Simulation summary

compound, system, method, remark, (+2/+1) charge transition level above the VBM of monoclinic HfO2 [eV], depth of the (+2/+1) transition level below the m-HfO2 conduction-band edge [eV], "trap energy E_T − E_V for the +2/+1 transition, with respect to the a-SiO2 valence band [eV]", trap level (+2/+1) below E_C of a-SiO2 [eV]
V_O near the interface of m-HfO2 (001) over amorphous SiO2, "d = 6.2 Å from interface 2 into a-SiO2, local coordination 2 × Si", HSE06, one site in one model; a metastable level; includes a wider rearrangement of the stack; not converged with the cell's size; this method missed its lab check, 3.25, 2.43, 3.85, 3.62